According to PET-OMat-S (machine-learned potential), Pb$_4$SSe$_4$Sn in C2/m has a bulk elastic modulus of 46 GPa.